## 4H-SiC (space group P63mc), B on C's site next to Sc on Si's site
HSE06 results
remark: B_C–Sc_Si can rearrange into a lower defect
E(0/-) - E_VBM: 1.34 eV
E_CBM - E(0/-): 1.80 eV
E(-/2-) - E_VBM: 2.39 eV
E_CBM - E(-/2-): 0.75 eV

## intermetallic PtCu4 (space group I4/m, No. 87), (110) face, Cu termination above Cu and Pt
r2SCAN results
E_surf: 1.78 J m-2